Calculated properties

With r2SCAN, we obtain for Sc2AuS [Cmcm] a theoretical band-gap energy (incl. SOC) of 0.00 eV.

With HSE06, we obtain for TaTe5 [Cmcm] a theoretical band-gap energy (incl. SOC) of 0.00 eV.

With r2SCAN, we obtain for LaPtCu4 [P-6m2] a theoretical band-gap energy (incl. SOC) of 0.00 eV.

Calculations on PdPtAuIn [Pmmm] with HSE06 yield a theoretical band-gap energy (incl. SOC) of 0.00 eV.

Calculations on BiCu6O8Br [Fm-3m] with r2SCAN yield a theoretical band-gap energy (incl. SOC) of 0.00 eV.

With r2SCAN, we obtain for Ag5AuZn6 [Immm] a theoretical band-gap energy (incl. SOC) of 0.00 eV.

With r2SCAN, we obtain for Y6Mg23Sn [Fm-3m] a theoretical band-gap energy (incl. SOC) of 0.00 eV.

With r2SCAN, we obtain for Pd9Cu2Bi [P4/mmm] a theoretical band-gap energy (incl. SOC) of 0.00 eV.

With r2SCAN+rVV10, we obtain for Y10Sb3Se7 [C2/m] a theoretical band-gap energy (incl. SOC) of 0.00 eV.

Calculations on CaYPt2Ga4 [Amm2] with r2SCAN yield a theoretical band-gap energy (incl. SOC) of 0.00 eV.

With r2SCAN, we obtain for TlIrOsO6 [Imma] a theoretical band-gap energy (incl. SOC) of 0.00 eV.

Calculations on Sr3Pt8Sn [R3m] with r2SCAN yield a theoretical band-gap energy (incl. SOC) of 0.00 eV.

Calculations on LaRhPtGa2 [P4/nmm] with r2SCAN yield a theoretical band-gap energy (incl. SOC) of 0.00 eV.

With HSE06, we obtain for SrAl2SnSi [P3m1] a theoretical band-gap energy (incl. SOC) of 0.00 eV.

Calculations on Sr8AsP3Cl4 [R-3m] with HSE06 yield a theoretical band-gap energy (incl. SOC) of 2.05 eV.

Calculations on VFe4Ir [C2/m] with r2SCAN yield a theoretical band-gap energy (incl. SOC) of 0.00 eV.

With r2SCAN, we obtain for Ba2YPoO6 [R-3] a theoretical band-gap energy (incl. SOC) of 0.00 eV.

With r2SCAN, we obtain for La3NiIr2Sn3 [P-62m] a theoretical band-gap energy (incl. SOC) of 0.00 eV.

Calculations on Li3Sc2HfS6 [C2/m] with r2SCAN yield a theoretical band-gap energy (incl. SOC) of 0.00 eV.

With HSE06, we obtain for MgCuBi [P6_3mc] a theoretical band-gap energy (incl. SOC) of 0.00 eV.

Calculations on CuGaTe2 [P3m1] with HSE06 yield a theoretical band-gap energy (incl. SOC) of 0.00 eV. In experiments on CuGaTe2 (chalcopyrite, I-42d), the band gap is 1.18 eV.

With HSE06, we obtain for Cs4PrAc3O8 [R-3m] (remark: 4f levels left out) a theoretical band-gap energy (incl. SOC) of 3.41 eV.

Calculations on La6Pt2Se3S [C2/m] with r2SCAN+rVV10 yield a theoretical band-gap energy (incl. SOC) of 0.00 eV.

Calculations on AgBiSbS4 [Imma] with HSE06 yield a theoretical band-gap energy (incl. SOC) of 0.00 eV.